DFT results

crystal	symmetry	system	theory	remark	result
hexagonal Ru₃Zn	No. 187	-	HSE12	-	density of states within about 0.2 eV of the Fermi energy 0.367 states/eV per atom; mean Fermi speed 7.591 10⁵ m/s
cubic Ti₆GaSi	No. 200	-	r2SCAN	doubtful	resistivity ρ at 300 K 120 μΩ-cm
tetragonal Al₄NiZn₃	No. 123	-	PBEsol+DMFT	-	largest persistent d-electron local moment in the paramagnet 0.036 Bohr magnetons; largest instantaneous d-shell moment m_inst 0.909 Bohr magnetons; quasiparticle mass enhancement 1/Z 1.032
orthorhombic Ag₄Al₃	No. 71	+2% biaxial strain in the (001) plane	WC	-	density of states within about 0.2 eV of the Fermi energy 0.286 states/eV per atom
rhombohedral As₂SSe₂	No. 166	-2.25% biaxial strain in the (0001) plane, other dimensions held	HSE06+D3(BJ)	-	calculated lowest direct band-gap energy E_dir 0.762 eV
rhombohedral PbAlBHfSe₆	No. 146	-	MACE-MPA-0+D3(BJ) (machine-learned potential)	-	formation energy per atom -0.6 eV/atom
orthorhombic ZrSSe	No. 62	-	PET-OMAD-S (machine-learned potential)	-	bulk modulus 78 GPa
cubic Cu₇Si	No. 225	-	r2SCAN	-	cell parameter a 7.168 Å; density ρ 8.528 g/cm^3; nearest-neighbor distance averaged over all atoms 2.534 Å
tetragonal ZrV	No. 129	-	SOGGA	-	atomic volume 17 Å3/atom
triclinic BeZnI₃Br	No. 1	-	rVV10	-	CBM effective mass 0.77 mₑ
A15 V3Au	Pm-3n	+2.4% biaxial strain in the (001) plane, other dimensions held	HSE06	without LO-TO splitting	ω_max(Γ) 263 cm-1
tetragonal FePt₂Hg	No. 123	-	r2SCAN+rVV10	-	total magnetic moment per atom 1.0 Bohr magnetons per atom
tetragonal ordered Si₀.₂₅Ge₀.₇₅O₂	No. 81	+1.2% biaxial strain in the (001) plane	r2SCAN	without LO-TO splitting	ω_max(Γ) 1045 cm-1
tetragonal ordered Cd₀.₂Zn₀.₈S₀.₂Se₀.₈	No. 119	-	PET-OMAD-S+D3(BJ) (machine-learned potential)	-	G_VRH 24.82 GPa; modulus of elasticity (Hill average) 66.33 GPa; single-crystal elastic constant C11 107.4 GPa; single-crystal elastic constant C12 35.82 GPa; single-crystal elastic constant C13 57.62 GPa; single-crystal elastic constant C33 89.69 GPa
tetragonal SnTe₃	No. 123	-	WC	without LO-TO splitting	ω_max(Γ) 146 cm-1
monoclinic Fe₂AuC	No. 12	-	r2SCAN	-	total magnetic moment per atom 0.9 Bohr magnetons per atom
orthorhombic CsAuZnTe₂	No. 67	-	PBEsol	doubtful	CBM effective mass 0.26 mₑ
SrCaBi4O8	Cm	-	r2SCAN+D3(BJ)	-	shortest bond length from O to its first coordination sphere 2.006 Å; first-shell O bond distance (max.) 2.263 Å
TiNi2Ge	P63/mmc	-	MACE-MPA-0 (machine-learned potential)	-	bulk modulus 172 GPa
CsRbGeBr4	I4mm	-	HSE06	-	calculated band-gap energy 1.7 eV
cubic CuNiH₃	No. 221	-	PET-OMat-S (machine-learned potential)	-	G_VRH 44.67 GPa; modulus of elasticity (Hill average) 120.8 GPa; single-crystal elastic constant C11 245.9 GPa; single-crystal elastic constant C12 81.89 GPa; single-crystal elastic constant C44 29.01 GPa; ν_VRH 0.352
Sn2Ge4SiC	Fmm2	+2.4% uniaxial strain along [001]	r2SCAN	-	first-shell C bond distance (max.) 2.242 Å; average transverse strain -0.643 %
tetragonal W₈Hg	No. 139	+3.6% uniaxial strain along [001]	LDA	-	density of states within about 0.2 eV of the Fermi energy 0.765 states/eV per atom; E(ε) − E(0) 19.91 meV atom⁻¹; stress along the uniaxial loading direction (positive for tension) 10.97 GPa
tetragonal CeCuOSe	No. 129	-	MACE-MPA-0 (machine-learned potential)	-	G_VRH 30.37 GPa; modulus of elasticity (Hill average) 79.89 GPa; single-crystal elastic constant C11 139.8 GPa; single-crystal elastic constant C12 44.96 GPa; single-crystal elastic constant C13 52.10 GPa; single-crystal elastic constant C33 85.45 GPa